Calculated properties

[r²SCAN] PtPI, sheet (remark: doubtful): E_vac − E_CBM = 3.96 eV
[PBE+D3(BJ)] Ga2B3N4As (R3m), +1.2% biaxial strain in the (0001) plane: unit cell dimension a = 2.752 angstrom, lattice parameter c = 44.30 angstrom, volumetric mass density = 5.193 g/cc, ⟨dNN⟩ = 1.717 angstrom, smallest first-neighbour distance of gallium = 1.840 angstrom, largest Ga–ligand distance in the first coordination shell = 2.009 angstrom
[PBEsol] Sn3PbSeS3 (Immm): bulk elastic modulus = 60 GPa
[PBE] hexagonal zinc telluride (P6_3mc), -0.5% biaxial strain in the (0001) plane: strain energy = 0.526 meV/atom, average in-plane normal stress (+ tensile, − compressive) = -0.487 GPa
[PBEsol] B2 CoAl (Pm-3m): cell volume per atom = 11.2 Å³ per atom
[HSE06@PBE] Na2TaNbO6 (Fm-3m), +1% uniaxial strain along [110]: calculated band-gap energy = 3.77 eV
[HSE03] AgCrTe2 (P-3m1): max. atomic spin moment ms = 3.559 μ_B
[LDA] sphalerite-type cadmium telluride: bulk elastic modulus = 46 GPa; vs measured: bulk modulus 42 GPa (zincblende)